Computed values

r2SCAN+rVV10 run on amorphous gallium tin indium zinc oxide (Ga0.29Sn0.28In0.22Zn0.21O1.535) (remark: a learned potential made the glass) finished: mean Z*_Ga = 2.99 e, mean Z*_In = 3.26 e, mean Z*_O = -2.06 e, mean Z*_Sn = 3.99 e, mean Z*_Zn = 2.16 e
r2SCAN+rVV10 run on amorphous Hf72Al28 oxide (remark: a learned potential made the glass) finished: mean Z*_Al = 3.01 e, mean Z*_Hf = 4.90 e, mean Z*_O = -2.35 e
r2SCAN+rVV10 run on an amorphous solid of 7.7% H, 50.2% N, 42.1% Si by atoms, at 2.9 g/cm³ (remark: a learned potential made the glass) finished: mean Z*_H = -0.23 e, mean Z*_N = -2.57 e, mean Z*_Si = 3.10 e
r2SCAN+rVV10 run on a-In34.4O58.6Zn7 (remark: a learned potential made the glass) finished: mean Z*_In = 3.27 e, mean Z*_O = -2.17 e, mean Z*_Zn = 2.16 e
r2SCAN+rVV10 run on amorphous Si61Ca39 oxide (remark: a learned potential made the glass) finished: mean Z*_Ca = 2.35 e, mean Z*_O = -1.74 e, mean Z*_Si = 3.10 e
r2SCAN+rVV10 run on amorphous silicon sodium oxide (Si0.66Na0.34O1.49) (remark: a learned potential made the glass) finished: mean Z*_Na = 1.07 e, mean Z*_O = -1.60 e, mean Z*_Si = 3.05 e
r2SCAN+rVV10 run on amorphous tantalum barium aluminum oxide (Ta0.5Ba0.3Al0.2O1.85) (remark: a learned potential made the glass) finished: mean Z*_Al = 2.96 e, mean Z*_Ba = 2.82 e, mean Z*_O = -2.17 e, mean Z*_Ta = 5.14 e
r2SCAN+rVV10 run on a-IGZO (In:Ga:Zn = 63:27:10) (remark: a learned potential made the glass) finished: mean Z*_Ga = 2.93 e, mean Z*_In = 3.26 e, mean Z*_O = -2.10 e, mean Z*_Zn = 2.15 e
r2SCAN+rVV10 run on amorphous lanthanum titanium zirconium hafnium oxide (La0.49Ti0.23Zr0.16Hf0.12O1.755) (remark: a learned potential made the glass) finished: mean Z*_Hf = 4.88 e, mean Z*_La = 4.24 e, mean Z*_O = -2.56 e, mean Z*_Ti = 4.44 e, mean Z*_Zr = 4.97 e
r2SCAN+rVV10 run on amorphous hafnium aluminum yttrium tantalum oxide (Hf0.33Al0.3Y0.24Ta0.13O1.795) (remark: a learned potential made the glass) finished: mean Z*_Al = 2.92 e, mean Z*_Hf = 4.80 e, mean Z*_O = -2.29 e, mean Z*_Ta = 5.52 e, mean Z*_Y = 3.86 e
r2SCAN+rVV10 run on amorphous barium zirconium lanthanum oxide (Ba0.37Zr0.32La0.31O1.475) (remark: a learned potential made the glass) finished: mean Z*_Ba = 2.74 e, mean Z*_La = 4.00 e, mean Z*_O = -2.52 e, mean Z*_Zr = 4.57 e
r2SCAN+rVV10 run on amorphous indium hafnium oxide (In0.74Hf0.26O1.63) (remark: a learned potential made the glass) finished: mean Z*_Hf = 4.89 e, mean Z*_In = 3.30 e, mean Z*_O = -2.29 e
r2SCAN+rVV10 run on a-Hf-Te-O (cation ratio Hf:Te = 42:58) (remark: a learned potential made the glass) finished: mean Z*_Hf = 5.12 e, mean Z*_O = -2.26 e, mean Z*_Te = 4.05 e
r2SCAN+rVV10 run on a-La2Si2O7 (remark: a learned potential made the glass) finished: mean Z*_La = 4.03 e, mean Z*_O = -2.06 e, mean Z*_Si = 3.17 e
r2SCAN+rVV10 run on amorphous silicon calcium boron oxide (Si0.5Ca0.29B0.21O1.605) (remark: a learned potential made the glass) finished: mean Z*_B = 2.10 e, mean Z*_Ca = 2.34 e, mean Z*_O = -1.66 e, mean Z*_Si = 3.11 e
r2SCAN+rVV10 run on amorphous gallium tin oxide (Ga0.6Sn0.4O1.7) (remark: a learned potential made the glass) finished: mean Z*_Ga = 3.05 e, mean Z*_O = -2.03 e, mean Z*_Sn = 4.05 e
r2SCAN+rVV10 run on amorphous zinc germanium tin oxide (Zn0.56Ge0.3Sn0.14O1.44) (remark: a learned potential made the glass) finished: mean Z*_Ge = 3.43 e, mean Z*_O = -1.94 e, mean Z*_Sn = 3.89 e, mean Z*_Zn = 2.18 e
r2SCAN+rVV10 run on a-Ge-Se-Te-S (25 at.% Se, 24 at.% Te and 19 at.% S, balance Ge) (remark: a learned potential made the glass) finished: mean Z*_Ge = 2.40 e, mean Z*_S = -1.68 e, mean Z*_Se = -1.36 e, mean Z*_Te = -0.45 e
r2SCAN+rVV10 run on a-SiAlMgBON (25.2 at.% Si, 6.2 at.% Al, 5.4 at.% Mg, 4.5 at.% B, 32.3 at.% O and 26.4 at.% N) (remark: a learned potential made the glass) finished: mean Z*_Al = 2.70 e, mean Z*_B = 1.97 e, mean Z*_Mg = 2.09 e, mean Z*_N = -2.18 e, mean Z*_O = -1.86 e, mean Z*_Si = 3.19 e
r2SCAN+rVV10 run on a-B-Al-O (cation ratio B:Al = 58:42) (remark: a learned potential made the glass) finished: mean Z*_Al = 2.79 e, mean Z*_B = 2.20 e, mean Z*_O = -1.63 e
r2SCAN+rVV10 run on amorphous aluminum hafnium silicon oxide (Al0.46Hf0.32Si0.22O1.77) (remark: a learned potential made the glass) finished: mean Z*_Al = 2.88 e, mean Z*_Hf = 4.54 e, mean Z*_O = -2.00 e, mean Z*_Si = 3.39 e
r2SCAN+rVV10 run on a-ITZO (In:Sn:Zn = 56:24:20) (remark: a learned potential made the glass) finished: mean Z*_In = 3.29 e, mean Z*_O = -2.13 e, mean Z*_Sn = 4.00 e, mean Z*_Zn = 2.16 e
r2SCAN+rVV10 run on amorphous Al79Sr21 oxide (remark: a learned potential made the glass) finished: mean Z*_Al = 2.61 e, mean Z*_O = -1.85 e, mean Z*_Sr = 2.43 e
r2SCAN+rVV10 run on amorphous Hf50Lu28La22 oxide (remark: a learned potential made the glass) finished: mean Z*_Hf = 4.80 e, mean Z*_La = 4.22 e, mean Z*_Lu = 3.69 e, mean Z*_O = -2.49 e
r2SCAN+rVV10 run on a-SiBON (31 at.% Si, 3.4 at.% B, 62.3 at.% O and 3.3 at.% N) (remark: a learned potential made the glass) finished: mean Z*_B = 2.18 e, mean Z*_N = -1.90 e, mean Z*_O = -1.63 e, mean Z*_Si = 3.23 e
r2SCAN+rVV10 run on a-ITZO (Zn:Sn:In = 63:26:11) (remark: a learned potential made the glass) finished: mean Z*_In = 3.26 e, mean Z*_O = -2.08 e, mean Z*_Sn = 3.91 e, mean Z*_Zn = 2.15 e
r2SCAN+rVV10 run on amorphous Ge35As5Se60 (remark: a learned potential made the glass) finished: mean Z*_As = 0.95 e, mean Z*_Ge = 2.23 e, mean Z*_Se = -1.38 e
r2SCAN+rVV10 run on a-Se-Te-Sb-Si (28 at.% Te, 19 at.% Sb and 12 at.% Si, balance Se) (remark: a learned potential made the glass) finished: mean Z*_Sb = 3.25 e, mean Z*_Se = -1.74 e, mean Z*_Si = 2.43 e, mean Z*_Te = -0.65 e
r2SCAN+rVV10 run on amorphous Al77Hf17Sr6 oxynitride with 7% N (remark: a learned potential made the glass) finished: mean Z*_Al = 2.76 e, mean Z*_Hf = 4.42 e, mean Z*_N = -2.31 e, mean Z*_O = -1.99 e, mean Z*_Sr = 2.55 e
r2SCAN+rVV10 run on a-S-Ge-Se (33 at.% Ge and 30 at.% Se, balance S) (remark: a learned potential made the glass) finished: mean Z*_Ge = 2.44 e, mean Z*_S = -1.36 e, mean Z*_Se = -1.00 e
r2SCAN+rVV10 run on amorphous titanium bismuth oxide (Ti0.73Bi0.27O1.865) (remark: a learned potential made the glass) finished: mean Z*_Bi = 4.61 e, mean Z*_O = -2.71 e, mean Z*_Ti = 5.22 e
r2SCAN+rVV10 run on a-Sb-S-Se-Ge (24 at.% S, 24 at.% Se and 23 at.% Ge, balance Sb) (remark: a learned potential made the glass) finished: mean Z*_Ge = 2.24 e, mean Z*_S = -2.18 e, mean Z*_Sb = 1.59 e, mean Z*_Se = -1.87 e